compound, case, theory, remark, isotropic ²⁹Si hyperfine coupling a [MHz], axial ²⁹Si hyperfine coupling b (A∥ = a + 2b) [MHz]
c-elemental silicon, "substitutional technetium atom, charge 0, spin 1/2, about D2d symmetry, nucleus: Si with 4 Si at 2.35 to 2.36 Å, 3.87 Å from the atom with the most spin, mean of 8 alike", PBEsol on HSE06 geometries, another electronic state than HSE06's; not a gapped ground state in this method; the isotropic part lacks core polarization, -0.14, 0.20